Computed values

- gaseous SeMe(SMe)⁺, doublet, cation of: (methanethiolato)(methyl)selenium: ωB97X-D3(BJ) Se-C distance (center to ligand) 1.935 Å, Se-S distance 2.106 Å, C-Se-S angle 98 degrees
- gaseous SeMe(NMe2): PBE0-D3(BJ) Se-C distance (centre to ligand) 1.952 Å, Se-N distance (centre to ligand) 1.839 Å, intrinsic atomic orbital charge on the central Se 0.29 e, Bader charge on the central Se 0.46 e
- gaseous SeMe(NHtBu): PBE0-D3(BJ) Se-C distance (centre to ligand) 1.937 Å, Se-N distance (centre to ligand) 1.851 Å, intrinsic atomic orbital charge on the central Se 0.27 e, Bader charge on the central Se 0.42 e
- gaseous SeMeBr⁺, doublet, cation of: bromo(methyl)selenium: ωB97X-D3(BJ) Se-C distance 1.920 Å, Se-Br distance 2.211 Å, Br-Se-C angle 101 degrees